r2SCAN meta-GGA gives Cd segregated at the Σ7 (321)[-111] symmetric tilt grain boundary in fcc Al (substituting for Al 2.1 Å from the boundary plane, one solute atom per 1.19 nm²) (remark: this method missed its lab check) a segregation energy relative to a substitutional site in bulk Al (negative = favorable segregation) of -0.28 eV.